{"formula": "low-density a-InGaZnO4 model with ρ = 4.75 g·cm⁻³", "case": "Zn atom (with a share of the trapped electrons; neighbours O at 1.99, 2.00 and 2.04 Å; nearest metal Zn at 2.35 Å; 2.98 Å from the defect) at an O vacancy holding one H (charge -1; as H on metal; the missing O was bonded to 1 In, 2 Ga and 1 Zn; nearest metals Ga at 1.9 Å, Ga at 2.2 Å, In at 2.3 Å, Ga at 2.9 Å and Zn at 3.0 Å)", "xc": "HSE06 on r2SCAN geometries", "remark": "such values missed their lab check; a learned potential made the glass; metals trap two of the electrons, and in HSE06 such forms are almost never as stable as charge +1", "⁶⁷Zn quadrupolar coupling constant C_Q [MHz]": 14.4, "quadrupolar asymmetry": 0.77}
{"formula": "the aqueous reaction CH3COOH + In(OH)2(PH2)(H2O) → In(OH)2(OC(O)(CH3))(H2O) + PH3", "case": "undissociated molecules at 1 mol/L in pure water, no explicit solvent", "xc": "r2SCAN-D4/SMD//B3LYP-D4", "remark": "checked against only a few measurements", "reaction free energy at 25 °C [kJ mol⁻¹]": -0.7}
{"formula": "crystalline SnO2", "sg": "P42/mnm", "case": "etch reaction SnO2(s) + 4 CH3COOH(g) → Sn(CH3COO)4(g) + 2 H2O(g)", "xc": "ωB97M-V//r2SCAN+rVV10", "remark": "only r2SCAN+rVV10 has a lab check's verdict", "ΔE_rxn per atom removed (overall reaction) [eV]": 0.39}
{"formula": "clean Ru(0001) vs. amorphous SiO2 with 4.1 OH/nm²", "case": "initial uptake of WF6 with no inhibitor, precursor at 10 Pa", "xc": "transition-state theory on rev-vdW-DF2//r2SCAN+rVV10 (no better than guessing on published processes)", "remark": "this method missed its lab check on sticking probabilities; first steps on ideal surfaces, not a film's selectivity; one patch of a glass that a learned potential made; the limits are for a further step that takes 1 s or no time; the slab has a lower form; this approach missed its lab check on selectivity; uptake on Ru(0001) may be too high", "minimum log10 ratio of the uptake rate on Ru(0001) to that on SiO2 at 250 °C": -1.4, "minimum log10 ratio of the uptake rate on Ru(0001) to that on SiO2 at 400 °C": -3.7, "minimum log10 ratio of the uptake rate on Ru(0001) to that on SiO2 at 550 °C": -5.1, "orders of magnitude by which uptake on Ru(0001) is faster than on SiO2 at 250 °C, upper limit": 7.0, "orders of magnitude by which uptake on Ru(0001) is faster than on SiO2 at 400 °C, upper limit": 6.0, "orders of magnitude by which uptake on Ru(0001) is faster than on SiO2 at 550 °C, upper limit": 5.1}
{"formula": "Al-doped t-ZrO2 (P42/nmc) with 6.25% cation substitution, 1.56% charge-compensating and 1.56% uncompensated O vacancies per O site", "case": "stress-free, one quasi-random Zr30Al2O62 cell", "xc": "r2SCAN+rVV10", "remark": "this method missed its lab check", "E − E_Pca2_1 [meV per formula unit]": 8.5}
{"formula": "isolated slab with 6 metal-atom layers built from bulk P42/nmc ZrO2 in the (001) orientation", "case": "indexed on a 3.6 × 3.6 × 5.2 Å cell, with 1 NH3 taken up on each face per 26 Å² cell", "xc": "r2SCAN+rVV10", "remark": "not checked against measurements; the film left that phase as it relaxed, and what it became depends on the search; sensitive to the arrangement of H", "unsigned vacuum potential jump ΔV_vac between opposite faces [eV]": 0.03}
{"formula": "zinc-blende GaAs", "sg": "F-43m", "case": "Bi on Ga's site", "xc": "G0W0@r2SCAN + r2SCAN relaxation energies", "remark": "spin-orbit coupling matters here, and is left out; a charge may not be stable; not converged with the cell's size; not checked against measurements", "E(+2/+1) - E_VBM [eV]": 0.36}
{"formula": "alpha-quartz SiO2", "case": "Pt interstitial defect (Pt_i), charge -1, spin 1/2, about C1 symmetry, nucleus: O with 2 Si at 1.62 to 1.63 Å and 1 Pt at 2.34 Å, 2.34 Å from the atom with the most spin", "xc": "HSE06", "remark": "this charge is never the stable one", "l = 1 component of the spin population in the atom's PAW sphere [electrons]": 0.014}